Simulation summary

DFT-r2SCAN predicts that TiFeH6 (F-43m) has a magnetic moment per atom of 0.00 μB/atom. DFT-r2SCAN gives KGd₄O₂N₃ (R3̄m) (remark: the magnetic order is undecided) a magnetic moment per atom of 2.80 μB/atom. HSEsol gives K₂CuAuCl₆ (C2/m) a magnetic moment per atom of 0.00 μB/atom. DFT-r2SCAN gives PrMg₂PdPb (I4/mmm) (remark: 4f moments left out) a magnetic moment per atom of 0.00 μB/atom. r²SCAN+U+rVV10 predicts that Cs₂CrCl₆ (Fm3̄m) has a magnetic moment per atom of 0.22 μB/atom. DFT-r2SCAN predicts that LaO(OH) (P2₁) has a magnetic moment per atom of 0.00 μB/atom. r²SCAN+D3 gives Ti₂PTe₂ (R3̄m) a magnetic moment per atom of 0.00 μB/atom. DFT-r2SCAN gives Na₂FeO₃ (Cc) a magnetic moment per atom of 0.00 μB/atom. DFT-r2SCAN gives LaYGe₃ (Cmcm) a magnetic moment per atom of 0.00 μB/atom. optB86b-vdW gives La₂Lu₂TeSe₅ (Cm) a magnetic moment per atom of 0.00 μB/atom. r²SCAN+U gives MnFeO₂(OH)₂ (Fdd2) a magnetic moment per atom of 0.00 μB/atom. r²SCAN+U gives Co₂O₃ (C2/m) a magnetic moment per atom of 0.00 μB/atom.